Calculated properties

r2SCAN+rVV10 gives Sn2TeSe (Pm) a density of 6.06 g/cm³, an energy above competing phases of 44 meV/atom, a cohesive energy of 3.37 eV/atom and a states at Fermi level of 0.02 per eV per atom.

r2SCAN+rVV10 predicts that orthorhombic SiS2 (Ibam) has a net moment of 0.00 μB/atom.